First-principles data

At the DFT (r2SCAN) level, a Hf2Sn(100) slab (I4/mcm, no. 140) (13.6 Å thick film) shows a surface energy γ of 2.08 J m-2.
At the OFR2 level, Nb4Co4Si3Ge (P-43m) shows a theoretical bandgap energy of 0.96 eV.
According to DFT (r2SCAN), a neutral Si interstitial in GeSi15 (Pmm2) (32-atom cell) has a theoretical largest energy gap near the Fermi level of 0.514 eV and a theoretical ε(lowest unoccupied) − ε(highest occupied) of 0.000 eV.
At the DFT-PBEsol level, a neutral Sn vacancy in BaAu2AlSn (P4/nmm, no. 129) (30-atom host supercell) (remark: doubtful: it relaxed to a cell whose proportions differ from the given one's by over 8%) shows a N(E) within ~0.4 eV of E_F of 0.489 states/eV per atom.
At the rev-vdW-DF2 level, MgAg2GeTe4 (I-42m, no. 121) shows a theoretical largest energy gap near the Fermi level of 0.487 eV and a theoretical ε(lowest unoccupied) − ε(highest occupied) of 0.000 eV.
According to DFT-PBEsol, a UAsS(100) slab (I4/mmm, no. 139) (7.6 Å thick film) has a WF of 4.52 eV.
At the WC level, Si on the Ga site (site 1 of 3) in Sr2Cu3Ga4Ge (P-4m2, no. 115) (6.25% Si substitution) shows a N(E) within ~0.4 eV of E_F of 0.373 states/eV per atom.
According to DFT (LDA), ordered Sn0.5Si0.25Ge0.25 (P63mc, no. 186) has a N(E) within ~0.4 eV of E_F of 0.067 states/eV per atom.
According to DFT-PBEsol, a pyrite-type PdSe2(010) slab (9.0 Å thick film) has a mean NN distance of 2.457 Å, a film thickness t from the outermost nuclear positions of 7.724 Å and a minimum nearest-neighbour distance of 2.399 Å.
At the DFT (r2SCAN) level, a neutral Fr vacancy (next to 6 Br) in ordered FrCl0.25Br0.75 (Pm-3m, no. 221) (32 atoms per supercell, pure elements as reference) shows an E_f of 5.18 eV.
According to hybrid DFT (HSE06), Al on the Si site in Ge8SiC (Imm2, no. 44) (1 of 5 replaced) (remark: doubtful: it includes the strain energy of another functional's geometry) has a ΔE_sub of 0.48 eV.
According to BEEF-vdW, Ba3RuCu2O9 (P-3m1, no. 164) has a N(E) within ~0.4 eV of E_F of 0.495 states/eV per atom, a spin polarization around the Fermi energy of 37.38 % and a maximum spin magnetic moment on a single atom of 0.824 μB.
At the DFT (r2SCAN) level, a neutral Ag vacancy in Pt7Ag (Fm-3m, no. 225) (32-atom host supercell) shows a mean outward relaxation of the nearest neighbours around the defect of -0.071 Å and a max. displacement of host atoms of 0.071 Å.
According to DFT-PBEsol, an Y8InSe4(101) slab (I4/m, no. 87) (7.5 Å thick film) has a N(E) within ~0.2 eV of E_F of 0.807 states/eV per atom.
At the DFT-PBEsol level, Co on the Pd site in Fr2PdBr6 (Fm-3m, no. 225) (1 of 4 replaced) shows a net μ_spin per cell of 0.999 μB.
At the DFT (LDA) level, BaCu2Te2 (Pnma, no. 62) (remark: doubtful: it includes the strain energy of another functional's geometry) shows a formation energy from the elements of -0.74 eV atom⁻¹.
At the DFT (r2SCAN) level, S substituting for O in Cu2OCl2 (Fddd) (1 in 6) shows a cell length a of 7.590 Å, a b of 9.818 Å, a lattice constant c of 10.06 Å, an average bond length at the dopant site (4 nearest neighbors) of 2.202 Å and a relative change in volume per atom of 5.446 %.
At the BEEF-vdW level, a Ti4NiBi2(101) slab (I4/mcm, no. 140) (10.8 Å thick film) shows a N(E) within ~0.2 eV of E_F of 1.149 states/eV per atom, a spin polarization around the Fermi energy of -0.56 % and a maximum spin magnetic moment on a single atom of 0.731 μB.
At the optB88-vdW level, a neutral Al vacancy (site 1 of 4) in ordered In0.375Ga0.125Al0.5As (Pm, no. 6) (32-atom host supercell) (remark: doubtful: the moment doesn't fit the electron count, so bands are partly filled on this k-mesh) shows a net μ_spin per cell of 1.102 μB and a maximum spin magnetic moment on a single atom of 0.466 μB.
At the hybrid DFT (HSE06) level, In on the Sn site in PtNi5Sn2 (I4/mmm, no. 139) (1 of 8 replaced) (remark: doubtful: it includes the strain energy of another functional's geometry) shows a ΔE_sub of 0.50 eV.
According to mBEEF, Hf4Zr2FeAs2 (Amm2) has a N(E) within ~0.4 eV of E_F of 0.776 states/eV per atom and a formation energy referenced to the P-62m phases of Zr6FeAs2 and Hf6FeAs2 of 34.90 meV/atom.
According to MACE-MPA-0 (machine-learned potential), Sr on the Ca site in CaAgAsO4 (I-4, no. 82) (1 of 4 replaced) has a ΔE_sub of 0.21 eV.
According to r2SCAN+rVV10, a neutral Cu interstitial in Ge3BiGaTe6 (Cm) (33-atom cell, from the pure elements) has an E_f of 0.57 eV.
According to DFT (r2SCAN), PdNiZn5 (P4/mmm, no. 123) has a N(E) within ~0.4 eV of E_F of 0.342 states/eV per atom.
At the DFT-PBEsol level, a (001)-cut slab of SrMg2Ag (thickness: approx. 13 Å) shows a WF of 3.31 eV.
According to r2SCAN+SOC, Hf substituting for Ca in CaY2Al9 (R-3m) (1 in 4) has a N(E) within ~0.4 eV of E_F of 0.440 states/eV per atom.
At the DFT (r2SCAN) level, Sc2Au4ZnGa (R-3m) shows a formation energy from the elements of -0.65 eV atom⁻¹.
At the r2SCAN+SOC level, Pb4SnSSe4 (C2/m, no. 12) (remark: doubtful: it includes the strain energy of another functional's geometry) shows a formation energy from the elements of -0.53 eV atom⁻¹.
At the DFT (r2SCAN) level, VOF2 (P1, no. 1) shows a maximum spin magnetic moment on a single atom of 1.370 μB.
At the DFT-PBEsol level, TaCo3 (I4/mmm, no. 139) shows a N(E) within ~0.4 eV of E_F of 1.263 states/eV per atom.
According to DFT (r2SCAN), Sn on the In site in Mg9AgIn2 (P4/mmm, no. 123) (1 of 8 replaced) has a ΔE_sub of -0.13 eV.
According to rev-vdW-DF2, a freestanding sheet of ordered Hf0.75Ti0.25SSe (Pm, no. 6) (number of layers: 2) has an electron affinity of 5.58 eV.